DFT results

formula	symmetry	case	method	remark	result
MnP-type IrSi	Pnma	r2SCAN structure, axes b < a < c	r2SCAN + Boltzmann transport with a constant relaxation time	this method missed its lab check on Hall coefficients for a constant mean free path; the lattice has imaginary phonons at 295 K in one or more functionals; so anisotropic that a polycrystal's value can lie far from the mean	ordinary Hall coefficient for B ∥ a and ω$_{cτ}$ ≪ 1 at 295 K (R$_H$ < 0 for electrons) 5.72 ×10⁻¹⁰ m³/C; low-field ordinary Hall constant at 295 K for a field applied along the b direction (positive if hole-like) 3.29 ×10⁻¹⁰ m³/C; low-field ordinary Hall coefficient R$_H$ at 295 K for B ∥ c 3.86 ×10⁻¹⁰ m³/C; ordinary R$_H$ at 295 K (low-field limit, directional average, negative if electron-like) 4.29 ×10⁻¹⁰ m³/C
cubic ScNi$_2$In	Fm$\bar{3}$m	r2SCAN-optimized geometry	r2SCAN + Boltzmann transport with a constant relaxation time	this method missed its lab check on Hall coefficients for a constant mean free path	ordinary R$_H$ at 295 K (low-field limit, negative if electron-like) 0.608 ×10⁻¹⁰ m³/C